| Formula | Space group | Method | Mobility of electrons at 300 K by AMSET [cm²/(V s)] | Peak power factor with electrons at 300 K by AMSET [μW/(cm K²)] | Seebeck coefficient with 10¹⁹ electrons per cm³ at 300 K by AMSET [μV/K] | Peak figure of merit with electrons at 300 K for an assumed lattice | Mobility of electrons at 300 K by AMSET along the second-best axis [cm²/(V s)] | Rate at which polar phonons scatter electrons in the pure crystal at 300 K [per ps] |
|---|---|---|---|---|---|---|---|---|
| CeBa3Te7 | Imm2, No. 44 | AMSET without the carriers' screening of phonons (r²SCAN's bands fitted to HSE06's, with spin-orbit coupling) | 91 | 11.5 | -277 | 0.30 | 34 | 63.6 |